We ran PBE+U on GdPrS3 in Cmcm, #63 and found that its a-axis lattice constant is 3.952 Å, its b is 12.94 Å and its lattice constant c is 9.687 Å.
We ran PBEsol on hexagonal GaInO3 (+3% strain along the [0001] axis, no transverse cell relaxation) and found that its ΔE vs. the undeformed cell is 8.101 meV atom⁻¹ and its uniaxial stress σ (positive in tension) is 7.713 GPa.
When Sn4S5Se3 in Cm is calculated with LDA (remark: doubtful), the harmonic mean of the directional hole effective masses is 0.695 mₑ.
We ran MACE-MPA-0 (machine-learned potential) on CHf3O8 in R3m, #160 (remark: without LO-TO splitting) and found that its maximum zone-center phonon frequency (no LO-TO splitting) is 1048 cm⁻¹.
When In2Sc3N5 in I4/mmm, #139 (under biaxial strain of +0.75% in the (110) plane) is calculated with MACE-MPA-0 (machine-learned potential), the ΔE vs. the undeformed cell is 1.290 meV atom⁻¹ and the mean in-plane stress (negative in compression) is 2.229 GPa.
We ran PET-OMat-S (machine-learned potential) on SnGe7 in Pmm2, #25 (under biaxial strain of -1.6% in the (001) plane) and found that its ΔE vs. the undeformed cell is 5.168 meV atom⁻¹ and its mean in-plane stress (negative in compression) is -2.018 GPa.
We ran PBEsol on Ni2Co2RuSi10 in I4mm, #107 (under 12 GPa) and found that its a-axis lattice constant is 3.705 Å, its lattice constant c is 27.00 Å, its density ρ is 5.530 g/cc, its average nearest-neighbour interatomic distance is 2.266 Å, its minimum first-shell distance around Si is 2.234 Å and its maximum distance from Si to its first-shell neighbors is 2.655 Å.
We ran HSE06 on Sc2GaN3 in P-3m1 (-1% biaxial strain in the (0001) plane) and found that its theoretical bandgap is 1.88 eV.
We ran PET-OMat-S (machine-learned potential) on HgZn3S4 in P3m1 (-0.75% biaxial strain in the (0001) plane) and found that its V/N is 21.5 Å³/atom.
We ran r2SCAN+rVV10 on Ti2ZrPb3O9 in Cmmm, #65 (remark: without LO-TO splitting) and found that its maximum zone-center phonon frequency (no LO-TO splitting) is 815 cm⁻¹.
Measurements on unstrained Ga2O3 (α, corundum, R-3c) find a band gap of 5.1 eV. We ran HSE06@PBE on α-Ga2O3 in R-3c (-1% biaxial strain in the (0001) plane) and found that its theoretical bandgap is 4.14 eV.
We ran PBEsol on BeGeBi2 in R3m, #160 and found that its V/N is 27.9 Å³/atom.
When Co2PtSnO4 in C2/m, #12 (under biaxial strain of +1.6% in the (001) plane) is calculated with PBEsol, the V/N is 11.0 Å³/atom.
We ran PBEsol on Ge2HfTiO6 in Fm-3m (remark: doubtful) and found that its harmonic mean of the directional hole effective masses is 1.528 mₑ.
When K5LiF6 in P-3m1 is calculated with SevenNet-0 (machine-learned potential), the E_form is -2.67 eV per atom.
When SiC in P-6m2, #187 is calculated with GFN1-xTB (tight binding), the electronic DOS in a window of about ±0.2 eV centered on the Fermi energy is 0.405 states/eV per atom, the ⟨v_F⟩ is 5.684 10⁵ m/s and the energy per atom referenced to the P3m1 structure is 861.5 meV atom⁻¹.
When L12 AuAg3 in Pm-3m is calculated with PBEsol, the V/N is 16.7 Å³/atom.
We ran SevenNet-l3i5 (machine-learned potential) on Ba2Rh2N3F3 in Fmm2 and found that its minimum optical phonon frequency ω_min at the Γ point (imaginary modes negative) is -150.0 cm⁻¹.
We ran PET-MAD-S 1.6 (machine-learned potential) on InGaAlSb3 in P3m1 (remark: without LO-TO splitting) and found that its maximum zone-center phonon frequency (no LO-TO splitting) is 313 cm⁻¹.
When CoMgO2 in Cm, #8 (under biaxial strain of -1% in the (100) plane) is calculated with PBE, the V/N is 11.8 Å³/atom.
We ran PBEsol on HfSiC2 in P3m1, #156 and found that its density ρ is 7.401 g/cc, its average nearest-neighbour interatomic distance is 1.973 Å, its a-axis lattice constant is 3.283 Å, its lattice constant c is 16.63 Å and its average Hf-site bond length (4 nearest neighbors) is 2.117 Å.
We ran r2SCAN on orthorhombic PtSi in Pnma and found that its electronic DOS in a window of about ±0.2 eV centered on the Fermi energy is 0.211 states/eV per atom.
We ran PBEsol on TaTiZr2Si8 in P2, #3 and found that its electronic DOS in a window of about ±0.4 eV centered on the Fermi energy is 0.257 states/eV per atom.
We ran SevenNet-l3i5 (machine-learned potential) on Mg4Sb2O in I4/mmm, #139 and found that its V/N is 19.5 Å³/atom.